- TaRh4In3 (P4/mmm): DFT-r2SCAN elastic constant (C11) 235 GPa, elastic constant (C12) 124 GPa, elastic constant (C13) 147 GPa, elastic constant (C33) 233 GPa, elastic constant (C44) 85.8 GPa, elastic constant (C66) 67.0 GPa
- Y2HfN3 (P-3m1): DFT-r2SCAN field gradient Vzz (Y) -2.16 ×10²¹ V/m², field gradient's asymmetry (Y) 0.00, field gradient Vzz (Hf) 5.02 ×10²¹ V/m², field gradient's asymmetry (Hf) 0.00, quadrupole coupling size (Hf) 409 MHz, highest NQR line (Hf) 87.7 MHz
- dibarium trisilicate (P21): DFT-r2SCAN electron density of states mass 0.47 m_e, effective density of conduction states at 300 K 8.2e+18 per cm³, distance to the next conduction band 0.84 eV, hole mass 36 m_e, hole density of states mass 10 m_e, effective density of valence states at 300 K 8.2e+20 per cm³
- Rb3HPo (Pm-3m): DFT-r2SCAN r2SCAN gap without the coupling 2.72 eV
- MgInSn3 (Ama2): DFT-r2SCAN electrons per atom (filled shells, In 5s) 1.2, band centre from the Fermi level (filled shells, In 5s) -5.41 eV, electrons per atom (filled shells, In 5p) 2.0, band centre from the Fermi level (filled shells, In 5p) -3.16 eV, electrons per atom (filled shells, Sn 5s) 1.5, band centre from the Fermi level (filled shells, Sn 5s) -6.96 eV
- Mn6Ge2N (P-4m2): DFT-r2SCAN formation energy -0.3 eV/atom
- C12H8BrCuN2 (P-1): r2SCAN+rVV10 electron mass (at 8° from [11−1]) 5.2 m_e, electron mass (at 16° from [011]) 7.6 m_e, electron mass (at 21° from [1−11]) 23 m_e
- MgMnZn6 (Pmm2): DFT-r2SCAN magnetisation 0.37 T, spin polarisation at Fermi level -28 %